Simulation summary

formula	system	functional	remark	E_bind(H) referenced to H interstitial 5.1 Å deep in GaN, EF at valence-band maximum of GaN, positive for binding [eV]	energy to release H into an interstitial site 5.1 Å into GaN, Fermi level mid-gap in GaN [eV]	H binding energy, interstitial reference 5.1 Å into the GaN (positive = bound), n-type limit with EF at the GaN CBM [eV]
Mg on Ga's site with added H near the interface of Al2O3 on GaN(0001)	6.2 Å into the GaN from interface 1, the Ga face, (0001), of GaN against Al2O3	r²SCAN	one site in one model; not checked against measurements	0.82	0.82	0.60